Calculated properties

Q: What does scalar-relativistic r2SCAN give for a two-atom system of uncharged Mn and Zr in free space (lowest electronic state found, relative to the separate atoms) (remark: not checked against measurements; r2SCAN's free Zr atom has a configuration that isn't the lowest in CCSD(T))?
A: The V(r = 0.9 Å) is 166.5 eV, the V(r = 1 Å) is 96.39 eV, the V(r = 1.1 Å) is 55.91 eV, the V(r = 1.2 Å) is 31.68 eV, the V(r = 1.3 Å) is 17.00 eV and the V(r = 1.4 Å) is 8.313 eV.

Task: estimate the LC-ωPBE-D3(BJ)/SMD//B3LYP-D4 result for Si–N bond cleavage in Si(NH₂)₂(OH)-NHSiH₃ (silicon nitride cluster model) via acid hydrolysis with aqueous H₃O⁺ (no further explicit waters, etchant at 1 mol/L, an alternative to the lowest path found, associative path) (remark: this method missed its lab check; with so few waters the separated reactants lie too high, so the etchant seems too reactive; ωB97M-V's Si-N barriers are far below those from measured etch rates).
Answer: Δ‡G at 25 °C (greatest increase from the reactants or any preceding local minimum) 127.6 kJ mol⁻¹

Task: estimate the HSE06 on r2SCAN geometries result for an O atom (bonded to 3 Zn; 3.88 Å from the defect) at an O vacancy (charge +2; the missing O was bonded to 4 Zn; nearest metals Zn at 1.9 Å, Zn at 2.3 Å, Zn at 2.3 Å, Zn at 2.6 Å and Zn at 3.1 Å) in indium zinc oxide (amorphous, 1 In per 5 Zn) (remark: such values missed their lab check; a learned potential made the glass).
Answer: ¹⁷O quadrupolar coupling constant C_Q 3.99 MHz

Task: estimate the DFT (r2SCAN) result for cubic cobalt disilicide [Fm-3m] (fluorite-type structure, under a constant hydrostatic tension of 2 GPa, in tension along [111], other stresses relaxed, stress and strain counted from the hydrostatic state) (remark: the structure may change to another form before the highest stress; past the first instability in r2SCAN).
Answer: stiffness of the softest long-wavelength acoustic mode at a tensile strain of 25% 34.3 GPa and stiffness of the softest long-wavelength acoustic mode at a tensile strain of 30% 27.5 GPa